Compound, Symmetry, Method, Result
sodium yttrium copper oxide NaYCu2O4, "P21/m, monoclinic", r²SCAN+rVV10, formation enthalpy -1.92 eV/atom
FePS4, C2/m, r²SCAN+rVV10, magnetic moment 0.00 μB/atom